Calculated properties

L12 NbRu3
functional: r2SCAN
density of states N(E) averaged over approximately EF ± 0.2 eV: 1.075 states/eV per atom
Fermi-surface average of vF: 5.002 10⁵ m/s
modulus of rigidity (Hill average): 138.7 GPa
isotropic Young's modulus in the Voigt–Reuss–Hill (VRH) scheme: 358.0 GPa
elastic tensor component C11: 412.0 GPa
elastic tensor component C12: 222.0 GPa